* Ca₄MgS₅ (Immm): DFT (LDA) average volume per atom 21.0 A^3/atom
* MoPt2-type VPt₂, -1% biaxial strain in the (001) plane: PET-MAD-S 1.6 (machine-learned potential) frequency of the lowest Γ-point optical mode (negative values denote imaginary frequencies) 100.8 cm-1
* BeCdGe₂P₄ (I-4): hybrid DFT (HSE06) frequency of the lowest Γ-point optical mode (negative values denote imaginary frequencies) 97.04 cm-1
* rutile germania (P4₂/mnm), +6.75% shear strain between [001] and [110]: MS1 total energy per atom referenced to zero strain 16.08 meV per atom, shear stress 9.095 GPa
* Rh8PdPt (P4/m): hybrid DFT (HSE06) (remark: without LO-TO splitting) highest optical phonon frequency at Γ 239 cm-1
* In3AlP3Sb (Cm): BLYP (remark: doubtful: it includes the strain energy of another functional's geometry) formation enthalpy -0.31 eV/atom
* HfZn₂Si (P4/mmm): r²SCAN+D3(BJ)-ATM average volume per atom 15.2 A^3/atom
* BaCu₂SiSe₂Te₂ (C2): r²SCAN+rVV10 average volume per atom 26.9 A^3/atom